crystal & system & theory & remark & result \\
\hline
hydroxylated (101) face of α-cristobalite SiO₂ with 4.9 OH nm⁻² present as single silanols & band of the umbrella of CH3 bonded to O (3 modes per cell) at the reacting site before the step O-Hf(OMe)3* + H2S → O-Hf(OMe)2(SH)* + MeOH (earlier: Hf(OMe)4 monomer binds at O-H and loses OMe as MeOH), 1.6 nm² cell & rev-vdW-DF2 & not checked against measurements & absolute IR intensity A per cell (E-field perpendicular to the surface) 1.0 km/mol \\
otherwise hydrogen-terminated Si(110) surface & band of the bend of SiH bonded to Ge and two Si (2 modes per cell) beside the reacting site before the step B2H6(g) → BH3* + BH3(g) (at two bonded surface atoms (bare Ge and bare Ge)), 1.3 nm² cell & PBEsol & not checked against measurements & absolute IR intensity A per cell (E-field perpendicular to the surface) 0.9 km/mol \\
amorphous InGaZnO4 with 6.9 OH per nm² & band of the antisymmetric C-H stretch of CH3 bonded to C (4 modes per cell) at the reacting site before the step O-SiH2(NEt2)* + H2O → O-SiH2(OH)* + HNEt2 (earlier: SiH2(NEt2)2 binds at O-H and loses NEt2 as HNEt2), 1.2 nm² cell & PBEsol & not checked against measurements; one small patch, and a learned potential made the glass; rough, from few k-points & IIR per cell (in-plane, x + y) 45 km/mol \\